First-principles data

Compound, Space group, Method, Remark, Result
Hg₅SSe₃Te, "Imm2, No. 44", PET-OMat-S (machine-learned potential), without LO-TO splitting, highest zone-center phonon 207 cm⁻¹
GeZr₂O₆, "C2, No. 5", HSE06@PBE, -, calculated band gap 6.16 eV